DFT-LDA run on NaLi3Sn2O6 in P1, No. 1 (remark: doubtful: the cell and its end members may not have kept one structure) finished: energy of mixing from Na2SnO3 and Li2SnO3 in the C2/c structure = 16.83 meV/atom
MS0 run on NaLiSnO3 in C2 (remark: doubtful: it includes the strain energy of another functional's geometry) finished: energy of mixing from Na2SnO3 and Li2SnO3 in the C2/c structure = 45.58 meV/atom